DFT results

At the r2SCAN+rVV10//rev-vdW-DF2 level, NH₃ adsorbed on Ru(0001) precovered with 3.1 Me-amd per nm² (1.59 nm² cell, Me-amd: N,N'-dimethylacetamidinate) (remark: the same calculation in rev-vdW-DF2 missed its lab check on clean surfaces; the clean surface's cell may differ in width) shows a ΔΔE_ads vs. clean surface (positive = weaker binding) of 0.60 eV.

According to r2SCAN+rVV10, a top Cu atom (originally bonded to 3 O) carrying 2 Cl and 1 NH3 (the surface has 2 H on its O atoms) on bare (111) facet of CuO (1.39 nm² surface cell) (remark: a state may be metastable; r2SCAN+rVV10 distorts this crystal's cell) has a Bader charge on Cu of 0.71 e, a total Bader charge of the ligands of -1.03 e, a Δz of the Cu atom (positive outward) of 2.14 Å and a number of remaining Cu–surface bonds of 0.

According to PBEsol on HSE06 geometries, the point defect Cr_Al in alpha-alumina (charge +2, spin 1/2, about C1 symmetry, nucleus: Cr with 6 O at 1.68 to 1.98 Å, part of the defect and with the most spin) (remark: not checked against measurements) has a chromium-53 nuclear quadrupole coupling constant (NQCC) of -25.7 MHz.

At the RPBE + Boltzmann transport level, rock-salt YS (Fm-3m) (remark: the same calculation in r2SCAN missed its lab check) shows a resistivity due to electron-phonon scattering at 295 K of 30.1 uOhm cm and a resistivity due to electron-phonon scattering at 373 K of 38.4 uOhm cm.